Computed values

formula & symmetry & functional & magnetic moment per atom [Bohr magnetons per atom] \\
\hline
ZrNbTi2O8 & C222 & revPBE & 0.04 \\
Ba$_{4}$Co$_{2}$Sb$_{2}$O$_{9}$ & Fmmm, orthorhombic & r²SCAN & 0.29 \\